Simulation summary

- hexagonal CePtIn [P-62m]: r2SCAN average on-site IFC (Ce) 92 N/m, average on-site IFC (Pt) 77 N/m, average on-site IFC (In) 99 N/m
- cubic MgZr3N [Pm-3m]: r2SCAN Mg RMS displacement per axis at 298 K 0.081 Å, Zr RMS displacement per axis at 298 K 0.076 Å, N RMS displacement per axis at 298 K 0.071 Å
- inverse spinel diiron nickel tetraoxide [Imma]: r²SCAN+U and HSE06 ν of the strongest IR band 543 cm^-1, maximum IR mode intensity 920 km/mol, infrared intensity sum 5519 km/mol, maximum polar-mode LO frequency ωLO 707 cm^-1
- hexagonal YZnSn [P63/mmc]: r2SCAN ω_max 213 cm^-1, ⟨ωph⟩ 133 cm^-1, first-moment Debye temperature 255 K, max. phononic bandgap width 0 cm^-1, zero-point energy (ZPE) 24.7 meV per atom, isochoric specific heat capacity (298 K) 0.264 J/(g K)